Simulation summary

compound; symmetry; case; functional; remark; result
wurtzite GaN; #186; magnesium-fluorine pair (Mg_Ga–Fᵢ), in its lowest form at each charge; r2SCAN meta-GGA; not checked against measurements; "lowest principal value of the elastic dipole (positive if it expands the crystal) (charge -2, Fermi level at the valence band top) 11.8 eV; middle principal value of the elastic dipole (positive if it expands the crystal) (charge -2, Fermi level at the valence band top) 12.6 eV; highest principal value of the elastic dipole (positive if it expands the crystal) (charge -2, Fermi level at the valence band top) 18.1 eV"
ferroelectric orthorhombic HfO₂; -; titanium-oxygen pair (Ti_Hf–Oᵢ), in its lowest form at each charge; HSE06 hybrid DFT; not checked against measurements; "lowest principal value of the elastic dipole (positive if it expands the crystal) (charge +2, Fermi level at the valence band top) -4.2 eV; middle principal value of the elastic dipole (positive if it expands the crystal) (charge +2, Fermi level at the valence band top) 0.5 eV; highest principal value of the elastic dipole (positive if it expands the crystal) (charge +2, Fermi level at the valence band top) 15.3 eV"
HfZrO4; Pc; N on O's site, an ordered alloy, in its lowest form at each charge; DD-r2SCAN; not checked against measurements; "lowest principal value of the elastic dipole (positive if it expands the crystal) (charge -1, Fermi level at the valence band top) 0.6 eV; middle principal value of the elastic dipole (positive if it expands the crystal) (charge -1, Fermi level at the valence band top) 5.6 eV; highest principal value of the elastic dipole (positive if it expands the crystal) (charge -1, Fermi level at the valence band top) 6.3 eV"
corundum (Al₂O₃); -; sodium atom occupying an aluminum lattice site, in its lowest form at each charge; HSEsol; not checked against measurements; "lowest principal value of the elastic dipole (positive if it expands the crystal) (charge -2, Fermi level at the valence band top) 2.8 eV; middle principal value of the elastic dipole (positive if it expands the crystal) (charge -2, Fermi level at the valence band top) 22.6 eV; highest principal value of the elastic dipole (positive if it expands the crystal) (charge -2, Fermi level at the valence band top) 22.6 eV"
diamond cubic Si; Fd-3m; Ga on Si's site next to interstitial Na, in its lowest form at each charge; r2SCAN meta-GGA; -; "lowest principal value of the elastic dipole (positive if it expands the crystal) (charge 0) 10.1 eV; middle principal value of the elastic dipole (positive if it expands the crystal) (charge 0) 10.1 eV; highest principal value of the elastic dipole (positive if it expands the crystal) (charge 0) 10.4 eV"
beta-Ga₂O₃; #12; calcium atom occupying a gallium lattice site, in its lowest form at each charge; r2SCAN meta-GGA; not checked against measurements; "lowest principal value of the elastic dipole (positive if it expands the crystal) (charge -1, Fermi level at the valence band top) 12.6 eV; middle principal value of the elastic dipole (positive if it expands the crystal) (charge -1, Fermi level at the valence band top) 13.9 eV; highest principal value of the elastic dipole (positive if it expands the crystal) (charge -1, Fermi level at the valence band top) 16.7 eV"
baddeleyite (ZrO₂); -; vacancy-hydrogen pair (V_O–Hᵢ), in its lowest form at each charge; DD-r2SCAN; not checked against measurements; "lowest principal value of the elastic dipole (positive if it expands the crystal) (charge -1, Fermi level at the valence band top) -4.1 eV; middle principal value of the elastic dipole (positive if it expands the crystal) (charge -1, Fermi level at the valence band top) -0.4 eV; highest principal value of the elastic dipole (positive if it expands the crystal) (charge -1, Fermi level at the valence band top) 8.2 eV"
4H-SiC; #186; iron interstitial defect, in its lowest form at each charge; DD-r2SCAN; not checked against measurements; "lowest principal value of the elastic dipole (positive if it expands the crystal) (charge +1, Fermi level at the valence band top) 8.8 eV; middle principal value of the elastic dipole (positive if it expands the crystal) (charge +1, Fermi level at the valence band top) 16.3 eV; highest principal value of the elastic dipole (positive if it expands the crystal) (charge +1, Fermi level at the valence band top) 16.3 eV"
rutile SnO₂; #136; yttrium atom occupying a tin lattice site, in its lowest form at each charge; DD-r2SCAN; not checked against measurements; "lowest principal value of the elastic dipole (positive if it expands the crystal) (charge -1, Fermi level at the valence band top) 10.2 eV; middle principal value of the elastic dipole (positive if it expands the crystal) (charge -1, Fermi level at the valence band top) 17.6 eV; highest principal value of the elastic dipole (positive if it expands the crystal) (charge -1, Fermi level at the valence band top) 17.8 eV"
fluorite-type CoSi₂; #225; palladium-vacancy pair (Pd_Co–V_Co), in the lowest form on its migration path; DFT (PBEsol); not checked against measurements; "lowest principal value of the elastic dipole (positive if it expands the crystal) 2.6 eV; middle principal value of the elastic dipole (positive if it expands the crystal) 4.2 eV; highest principal value of the elastic dipole (positive if it expands the crystal) 4.6 eV"
α-quartz SiO₂; #154; gold interstitial defect, in the lowest form on its migration path; DFT (PBEsol); "a rival form or path lies close; not checked against measurements"; "lowest principal value of the elastic dipole (positive if it expands the crystal) (charge -1, Fermi level at the valence band top) 6.3 eV; middle principal value of the elastic dipole (positive if it expands the crystal) (charge -1, Fermi level at the valence band top) 9.4 eV; highest principal value of the elastic dipole (positive if it expands the crystal) (charge -1, Fermi level at the valence band top) 9.7 eV"
HfSiO4; I41/amd; Zn on Hf's site, in its lowest form at each charge; r2SCAN meta-GGA; not checked against measurements; "lowest principal value of the elastic dipole (positive if it expands the crystal) (charge -2, Fermi level at the valence band top) 1.6 eV; middle principal value of the elastic dipole (positive if it expands the crystal) (charge -2, Fermi level at the valence band top) 1.6 eV; highest principal value of the elastic dipole (positive if it expands the crystal) (charge -2, Fermi level at the valence band top) 9.3 eV"